Calculated properties

Compound	Space group	Theory	Result
Au$_{2}$SnF$_{8}$	#2	HSE06	electronic part of the relative permittivity (ε$_{el}$) 3.06; refraction index 1.75; double refraction 0.450; normal-incidence reflectivity from ε$_{∞}$ 0.074; electronic part of the polarisability (α$_{el}$) 15.2 Å³ per formula unit
6H-Ba$_{3}$YIr$_{2}$O$_{9}$	-	r²SCAN	root-mean-square displacement of Ba along one axis at 298 K 0.094 angstrom; root-mean-square displacement of Y along one axis at 298 K 0.062 angstrom; root-mean-square displacement of Ir along one axis at 298 K 0.057 angstrom; root-mean-square displacement of O along one axis at 298 K 0.095 angstrom
Bi$_{3}$In$_{3}$Se$_{8}$	#166	r2SCAN+rVV10	bismuth phonon band centre 67 1/cm; indium phonon band centre 97 1/cm; selenium phonon band centre 114 1/cm
Hf$_{3}$SiO$_{8}$	#215	r²SCAN	cohesive energy E$_{c}$ including the spin-orbit interaction 7.34 eV/atom